r2SCAN gives In3BNP3 (Cm, no. 8) a mean distance from In to its nearest neighbour of 2.333 Å.